DFT results

According to PBEsol, O2SSc2 (P-3m1) has a heat of formation of -3.14 eV per atom. When O2SSc2 (hexagonal, P63/mmc) is measured, the formation enthalpy is -1828 kJ/mol (298 K).
At the WC level, tetragonal BaO3Ti (P4mm) shows a heat of formation of -3.46 eV per atom. In the lab, it shows a formation enthalpy of -1659.8 kJ/mol (298 K).
At the HSE06+D3(BJ) level, VZrPtS6 (P3m1) shows a heat of formation of -1.12 eV per atom.
According to LDA, cubic CaF6Zr (Fm-3m) has a heat of formation of -4.03 eV per atom.
At the HSE06 level, Au2HfIr (P4/mmm) (remark: doubtful: it includes the strain energy of another functional's geometry) shows a heat of formation of -0.41 eV per atom.
At the MACE-MPA-0 (machine-learned potential) level, HfPt (P21/m) shows a heat of formation of -1.14 eV per atom. Experiment gives HfPt (phase not stated) a formation enthalpy of -226.7 kJ/mol (crystal structure not reported).
According to r²SCAN+rVV10, Sn3S2I2 (C2/m) has a heat of formation of -0.61 eV per atom.
According to r²SCAN+D3(BJ), Al2Sn2Si2O11 (P-1) has a heat of formation of -2.50 eV per atom.
At the LDA level, Cu2Mo (Fd-3m) shows a heat of formation of 0.19 eV per atom.
According to PBEsol, B3N4Ti (Pm) has a heat of formation of -1.06 eV per atom.
According to r2SCAN, Br3Ca2Cl3Li2 (P1) has a heat of formation of -2.31 eV per atom.
According to PBEsol, KNO2 (Cm) has a heat of formation of -1.02 eV per atom. Measurements on it find a formation enthalpy of -370.2 kJ/mol (monoclinic, 298 K).